First-principles data

Calculations on YSc5N6 (P2/m) with PBE yield an E_form of -1.85 eV atom⁻¹.
With SevenNet-l3i5 (machine-learned potential), we obtain for In3GaP2Sb2 (Fmm2) an E_form of -0.19 eV atom⁻¹.
With vdW-DF-cx, we obtain for vanadium(IV) selenide (VSe2) (P-3m1) (remark: not the ground state; doubtful: it includes the strain energy of another functional's geometry) an E_form of -0.73 eV atom⁻¹.
Calculations on HfGeTe4 (Cmc21) with PET-MAD-S 1.6 (machine-learned potential) (remark: doubtful: it includes the strain energy of another functional's geometry) yield an E_form of -0.52 eV atom⁻¹.
With PBEsol, we obtain for SnHfSi2O8 (Imm2) (remark: doubtful: it includes the strain energy of another functional's geometry) an E_form of -2.62 eV atom⁻¹.
With PBE, we obtain for MgGe2O5 (Pc) an E_form of -1.87 eV atom⁻¹.
With PBE, we obtain for RbBSe3 (P21/c) (remark: doubtful: it includes the strain energy of another functional's geometry) an E_form of -0.62 eV atom⁻¹.
With SevenNet-0 (machine-learned potential), we obtain for MgCd2In2SiO8 (Cm) an E_form of -1.79 eV atom⁻¹.
Calculations on MoPt2-type VNi2 with PET-OMat-S (machine-learned potential) yield an E_form of -0.23 eV atom⁻¹.
With MACE-MPA-0 (machine-learned potential), we obtain for lithium indate (LiInO2) (R-3m) an E_form of -1.84 eV atom⁻¹.
Calculations on a nanosheet of GST-124 (GeSb2Te4) (R3m) (1 layer) with rev-vdW-DF2 yield an E_form of -0.06 eV atom⁻¹.
Calculations on MgZnTe2 (Pmn21) with MACE-MPA-0 (machine-learned potential) yield an E_form of -0.69 eV atom⁻¹.